1. orthorhombic ZnMgO2 (space group Pmc2_1), N_{O}, an ordered alloy, on the 2a site with 2 Mg + 2 Zn neighbours at a mean 1.98 Å, with the pure elements as reservoirs: r2SCAN with HSE06 band edges (remark: not checked against measurements) formation energy with Fermi level in mid gap 5.31 eV, most stable charge with Fermi level in mid gap 0.00 e
2. zinc-blende GaP, Bi_{Ga}, with the pure elements as reservoirs: HSE (remark: not checked against measurements) formation energy with Fermi level in mid gap 3.31 eV, most stable charge with Fermi level in mid gap 0.00 e, formation energy with Fermi level at valence band top (charge +2) 1.76 eV, formation energy with Fermi level at valence band top (charge +1) 2.27 eV, formation energy with Fermi level at valence band top (charge 0) 3.31 eV
3. tetragonal ZnMgSe2 (space group P-4m2), Be_{Mg}, an ordered alloy, with the pure elements as reservoirs: r2SCAN+rVV10 with HSE06 band edges (remark: not checked against measurements) formation energy with Fermi level in mid gap 1.24 eV, most stable charge with Fermi level in mid gap 0.00 e
4. cristobalite-like GeSe2 (space group I-42d), Mn_{Ge}, with the pure elements as reservoirs: r2SCAN+rVV10 with HSE06 band edges (remark: not checked against measurements) formation energy with Fermi level in mid gap -0.27 eV, most stable charge with Fermi level in mid gap -1 e